First-principles data

* amorphous InGaZnO4, nearest metal to an H on metal at an O vacancy holding one H (charge +1): HSE06 ΔSCF on r2SCAN geometries (remark: not checked against measurements; a learned potential made the glass; some sites include a lasting rearrangement of the glass) scatter (1σ) of the core-level Ga 2p binding-energy shift (over 22 sites where that is Ga) 0.27 eV
* H-terminated Si(111) with one H per top-layer Si atom, etch step (*Si)GeCl3 + Cl(g) → *Si• + GeCl4(g) (Cl• breaking the last Ge-Si back bond, from the Ge side), 1.15 nm^2 surface supercell: HSE06-D3(BJ)//r2SCAN+rVV10 with a CCSD(T) cluster correction (remark: not checked against measurements; its electronic state is in doubt; without the halogen atom's spin-orbit coupling) reaction energy (from the separated reactants to the adsorbed products, before desorption) -1.06 eV
* RuCp adsorbed on Ru(0001): r2SCAN+rVV10//rev-vdW-DF2 (remark: the same calculation in rev-vdW-DF2 missed its lab check) formation energy (against Ru(s), CH4(g) and H2(g)) 5.45 eV
* polar orthorhombic ZrO2 whose cation sites are 6.25% Al and 6.25% Ga, with 3.12% of the O sites vacant to compensate, fully relaxed, one Zr28Al2Ga2O62 special quasirandom structure (SQS), single-domain, x_1 along the long axis and x_3 along P, with P referenced to fluorite: DFT-PBEsol (remark: not checked against measurements; the polar phase is strongly distorted) elastic constant C11 284 GPa, elastic constant C22 350 GPa, elastic constant C33 349 GPa, elastic constant C23 125 GPa, elastic constant C13 92 GPa, elastic constant C12 118 GPa
* the gas-phase dissociative ionization e⁻ + CoBr2 → CoBr⁺ + Br + 2 e⁻: ωB97M-V//ωB97X-D3(BJ) (remark: not checked against measurements) thermochemical threshold energy at 0 K 12.09 eV
* α-cristobalite SiO2(101) with a single-silanol density of 4.9 nm⁻², band of the skeletal bend at CH bonded to two C and Hf (mixed with the skeletal bend at Hf bonded to five C, two N and O; bend of CH bonded to two C and Hf; the higher in wavenumber of 2 such; 2 modes per cell) at the reacting site before the step O-Hf(C5H5)(NMe2)2* → O-HfH(C5H5)(NMe2)* + MeN=CH2 (earlier: HfCp(NMe2)3 binds at O-H and loses NMe2 as HNMe2), supercell cross-section 1.6 nm²: r2SCAN+rVV10 (remark: not checked against measurements) infrared intensity (per cell, field normal to the surface) 0.3 km/mol
* wurtzite GaN alloyed with Zn and Hf at 12.5% and 12.5% of the cation sites, respectively, zero pressure, one Ga36Zn6Hf6N48 SQS: r2SCAN+rVV10 (remark: this method missed its lab check) optical permittivity perpendicular to c 5.79, optical permittivity along c 6.04
* beta-Si3N4 [P63/m], Ta on Si's site, charge 0, spin 1/2, about Cs symmetry, nucleus: Ta with 5 N at 1.94 to 2.73 Å, part of the defect and with the most spin: hybrid DFT (HSE06) (remark: transition-metal guests' couplings missed their lab check; the orbital term is left out, and may be large; the isotropic part lacks core polarization; in a test radical the isotropic part was over 25% off the all-electron value) axial ¹⁸¹Ta hyperfine coupling b (A∥ = a + 2b) 61.8 MHz
* In-Ga-Zn oxide (amorphous, 1:4:1 metal atomic ratio), O atom (bonded to 2 Ga and 1 Zn at 1.81 to 1.94 Å), quenched, defect-free, sample ID 2: LAK on r2SCAN geometries (remark: such values missed their lab check; a learned potential made the glass) quadrupole coupling C_Q of ¹⁷O 4.48 MHz
* [Cu(H2O)4]⁺(aq) + C6H4NO2⁻(aq) ⇌ [Cu(C6H4NO2)(H2O)](aq) + 3 H2O, ligand, in any protonation state: picolinate: ωB97M-V/SMD//B3LYP-D4 with 12 explicit outer waters (remark: this method missed its lab check; the method's mean absolute error on like measurements is 1.8 log units) log10 of the binding constant at 25 °C 5.1, standard Gibbs energy of reaction at 25 °C -29.2 kJ/mol
* Au [#225], vanadium–vacancy pair moving on the gold sublattice, path: the lowest for long-range travel: RPBE (remark: the same calculation in PBEsol missed its lab check) migration volume (positive if pressure raises the barrier) 4.0 Å³, slope of the migration barrier with tensile biaxial strain in the (111) plane (minimum over orientations) -20 meV/%, slope of the migration barrier with tensile biaxial strain in the (111) plane (maximum over orientations) -15 meV/%, slope of the migration barrier with tensile strain under uniaxial stress along [100] (minimum over orientations) -53 meV/%, slope of the migration barrier with tensile strain under uniaxial stress along [100] (maximum over orientations) 23 meV/%
* Ge (Fd-3m) with Pb on 3.12% of the Ge sites (1.4×10²¹ cm⁻³), periodic array of neutral dopants, at the undoped r2SCAN lattice, no spin-orbit coupling, conduction band edge taken at L: DFT (r2SCAN) (remark: not checked against measurements; other states lie between the host-like edges) calculated gap between the doped cell's filled and empty bands (at the sampled k-points) 0.325 eV
* the reaction CH2NH* → CHNH* + H* on Si-terminated Mo3Si(110): harmonic transition-state theory on r2SCAN+rVV10//rev-vdW-DF2 (remark: the same calculation in rev-vdW-DF2 missed its lab check on barriers) log10 of the forward rate constant in s⁻¹ (200 °C) 5.1, log10 of the forward rate constant in s⁻¹ (300 °C) 6.6, log10 of the forward rate constant in s⁻¹ (400 °C) 7.6, log10 of the backward rate constant in s⁻¹ (300 °C, per site at unit coverages) 9.4, log10 of the reaction probability per collision from the gas (300 °C) 0.0
* breakup of surface-bound CH3CH into surface-bound CH2CH and H fragments on (021)-oriented, Si-terminated C49 TiSi2 (crystal axes chosen so that a < c < b): rev-vdW-DF2 C-H distance in the transition state (breaking bond) 1.61 Å, magnitude of the transition state's imaginary frequency (rigid slab) 514 cm-1, net Bader charge on the adsorbate in the transition state -1.27 e, zero-point correction to the forward barrier -0.13 eV
* rutile TiO2, hydrogen–hydrogen defect pair (H_i–H_i), charge +1, spin 1/2, about C1 symmetry, nucleus: Ti with 6 O at 1.87 to 2.03 Å, 2.87 Å from the atom with the most spin: r2SCAN on HSE06 geometries (remark: this charge is never the stable one) net spin on the atom (in its Voronoi cell) 0.108 electrons
* Re(0001) + 1.0 Br nm⁻² (terrace), etch step *ReBr + *Br → ReBr2(g) (the Re is an adatom, and takes Br from the terrace), 1.05 nm^2 surface supercell: transition-state theory on rev-vdW-DF2//r2SCAN+rVV10 (remark: not checked against measurements; a higher saddle may lie on the way; the products lie above the transition state) log10 of the rate constant of crossing the barrier in s⁻¹ (25 °C) 0.9, log10 of the rate constant of crossing the barrier in s⁻¹ (250 °C) 6.0, log10 of the rate constant of crossing the barrier in s⁻¹ (600 °C) 8.7
* Ni diffusion along the Σ5 (001) twist grain boundary in fcc Cu: DFT (r2SCAN) (remark: this method missed its lab check; may depend on the cell's width) segregation energy from its most stable site in bulk Cu (negative if bound) 0.01 eV
* O atom transfer from adsorbed OSiO to the Al-terminated θ-CuAl2(001) surface, leaving SiO*: harmonic transition-state theory on optB88-vdW//rev-vdW-DF2 (remark: the same calculation in rev-vdW-DF2 missed its lab check on barriers) log10 of the backward rate constant in s⁻¹ (300 °C, per site at unit coverages) 6.6
* amorphous In2O3 (a-In2O3), O atom (bonded to 4 In; 3.28 Å from the defect) at an O vacancy holding one H (charge +1; as H on metal; the missing O was bonded to 3 In; nearest metals In at 1.6 Å, In at 2.2 Å, In at 2.4 Å, In at 3.1 Å and In at 3.8 Å): DFT (r2SCAN) (remark: such values missed their lab check; a learned potential made the glass; includes a lasting rearrangement of the glass) quadrupole coupling C_Q of ¹⁷O -2.47 MHz, field-gradient asymmetry η 0.75
* bare W(110), F atom (in F3Si; bonded to Si) of reacted SiF4 (split into F3Si (on W) and F (on W)), coverage 0.88 per nm²: RPBE ΔSCF on r2SCAN+rVV10 geometries (remark: not checked against measurements; other products may be lower) core-level F 1s binding-energy shift (relative to F bonded to Si in gaseous SiF4, after adding the adsorbate-free surface's work function) -3.86 eV
* transition state for gas-phase addition of SiH4 to MoOF4 to form MoH(SiH3O)F4, S = 0 pathway: ωB97X-D3(BJ) Si-H distance (breaking bond) 1.76 Å, Si-H Mayer bond order (breaking bond) 0.37, Mo-H distance (forming bond) 1.81 Å, Mo-H Mayer bond order (forming bond) 0.58, Si-O distance (forming bond) 1.91 Å, Si-O Mayer bond order (forming bond) 0.55
* gaseous SeO2(OH)2⁻, doublet, anion of: dihydroxodioxoselenium: ωB97X-D3(BJ) shortest Se-O distance (center to ligand) 1.626 Å, longest Se-O distance (center to ligand) 1.946 Å, smallest O-Se-O angle 97 degrees, largest O-Se-O angle 147 degrees
* rock salt ZrN, fluorine substituting for nitrogen: DFT-PBEsol (remark: not checked against measurements) change in formation energy at a hydrostatic volume change of -1.5% 90 meV, change in formation energy at a hydrostatic volume change of +1.5% -95 meV, change in formation energy at -2% biaxial strain in the (001) plane 170 meV, change in formation energy at +2% biaxial strain in the (001) plane -219 meV, change in formation energy at -1% strain under uniaxial stress along [100] 39 meV, change in formation energy at +1% strain under uniaxial stress along [100] -45 meV
* [Co(C2H7NO)(H2O)4]³⁺ in aqueous solution, octahedral, singlet, ligand bound by 1 alcohol OH and 1 amine N, protonated at coordinated alcohol O; ligand, in any protonation state: ethanolamine: B3LYP-D4/C-PCM with no outer waters highest harmonic wavenumber 3776 cm-1